PBE predicts that the B_C defect (site 2 of 2) in trigonal Zr2CN (P-3m1) (1 in every 9 substituted) has a density of states within about 0.4 eV of the Fermi energy of 0.239 states/eV per atom. r2SCAN gives monoclinic PdNiSi (Cm) a density of states within about 0.4 eV of the Fermi energy of 0.251 states/eV per atom. PBEsol predicts that a neutral La-on-Cd antisite in CaLaCd2 (Fm-3m) (32-atom cell) has a density of states within about 0.4 eV of the Fermi energy of 0.826 states/eV per atom. PBEsol gives the N_O defect (next to 4 Be) in orthorhombic Be3CuO4 (Amm2) (1 in every 16 substituted) a density of states within about 0.4 eV of the Fermi energy of 0.473 states/eV per atom, a cell spin magnetic moment of 0.002 μ_B and a largest on-site spin moment of 0.003 μ_B. RPBE predicts that the Ta_W defect in ω-tungsten diboride (x_Ta = 6.25%) has a density of states within about 0.4 eV of the Fermi energy of 0.278 states/eV per atom. PBEsol gives a neutral Co-on-Al antisite in Co2FeAl (Fm-3m) (32-atom cell) a density of states within about 0.4 eV of the Fermi energy of 0.544 states/eV per atom, a cell spin magnetic moment of 42.19 μ_B and a largest on-site spin moment of 2.671 μ_B. GFN1-xTB (tight binding) predicts that a neutral Si vacancy (site 3 of 5) in GeSi5C5Sn (P3m1) (36-atom cell) has a density of states within about 0.4 eV of the Fermi energy of 0.229 states/eV per atom. r2SCAN predicts that C substituting for N (next to 6 Hf) in Hf3ZrN4 (Pm-3m) (1 in 16) has a density of states within about 0.4 eV of the Fermi energy of 0.284 states/eV per atom. PBEsol gives hcp iridium a density of states within about 0.4 eV of the Fermi energy of 1.145 states/eV per atom. LDA predicts that HfTaS3Se (P3m1) has a density of states within about 0.4 eV of the Fermi energy of 0.322 states/eV per atom. GFN1-xTB (tight binding) predicts that the O_i^0 defect in cubic Si4Ge3C (P-43m) (32 atoms per supercell) (remark: doubtful) has a density of states within about 0.4 eV of the Fermi energy of 0.127 states/eV per atom. PBE gives Fe substituting for Ir in A15 Ti3Ir (Pm-3n) (1 in 8) a density of states within about 0.4 eV of the Fermi energy of 1.374 states/eV per atom, a near-EF spin polarization of -0.15 %, a cell spin magnetic moment of 0.133 μ_B and a largest on-site spin moment of 0.285 μ_B. PBE predicts that the Ti_Ta defect (site 2 of 2) in monoclinic ZrTa4C5 (C2/m) (1 in every 12 substituted) has a density of states within about 0.4 eV of the Fermi energy of 0.289 states/eV per atom. r2SCAN+rVV10 gives the W_Bi defect in maslovite (PtBiTe) (x_W = 25%) a density of states within about 0.4 eV of the Fermi energy of 0.623 states/eV per atom. SCAN gives silver subfluoride (Ag2F) (P-3m1) a density of states within about 0.4 eV of the Fermi energy of 0.105 states/eV per atom. r2SCAN gives the v_Al^0 defect (next to 10 Al and 1 Ru) in orthorhombic RuCoAl12 (Amm2) (28 atoms per supercell) a density of states within about 0.4 eV of the Fermi energy of 0.280 states/eV per atom. r2SCAN+D3(BJ) predicts that triclinic WHfSe4 (P1) has a density of states within about 0.4 eV of the Fermi energy of 0.467 states/eV per atom. rSCAN predicts that tetragonal IrPtCu2Al8 (P422) has a density of states within about 0.4 eV of the Fermi energy of 0.351 states/eV per atom. r2SCAN predicts that tetragonal LaCu2Si2 (I4/mmm) has a density of states within about 0.4 eV of the Fermi energy of 0.271 states/eV per atom. LAK predicts that the Pd_Ni defect (next to 8 Ni and 4 Pt) in tetragonal FePt2Ni5 (P4/mmm) (x_Pd = 20%) has a density of states within about 0.4 eV of the Fermi energy of 0.728 states/eV per atom, a near-EF spin polarization of -63.24 %, a cell spin magnetic moment of 7.569 μ_B and a largest on-site spin moment of 3.312 μ_B. PBEsol gives the Cd_Al defect (site 2 of 2) in tetragonal ordered Al0.75In0.25 (I4/mmm) (1 in every 24 substituted) a density of states within about 0.4 eV of the Fermi energy of 0.420 states/eV per atom. r2SCAN gives the v_O^0 defect (site 4 of 4) in tetragonal Ba3HfNb2O9 (P4/mmm) (30 atoms per supercell) a density of states within about 0.4 eV of the Fermi energy of 0.322 states/eV per atom. PBE gives tetragonal MoGeSi (I4mm) a density of states within about 0.4 eV of the Fermi energy of 0.173 states/eV per atom. PW91 predicts that hexagonal Sc6GaTe2 (P-62m) has a density of states within about 0.4 eV of the Fermi energy of 1.112 states/eV per atom.